First-principles data

When one H2 molecule in a-Na2Si2O5 (at one cell's bottleneck, in a ring of 2 Na, 5 Si and 7 O atoms, centred 1.1 Å from the nearest atom of the undisturbed glass, closest contact H to O 2.15 Å) is calculated with transition-state theory on r2SCAN+rVV10 (remark: not checked against measurements; a learned potential made the glass; bonds of the glass change; one of the path's saddles is unconfirmed, so the barrier may be too low; uncertain by an order of magnitude or more; a real film may be far more permeable), the log10(P in mol/m/s/Pa) for the given cell, dilute-gas regime, 25 °C is -21.8, the log10(P in mol/m/s/Pa) for the given cell, dilute-gas regime, 200 °C is -18.6 and the log10(P in mol/m/s/Pa) for the given cell, dilute-gas regime, 400 °C is -17.0.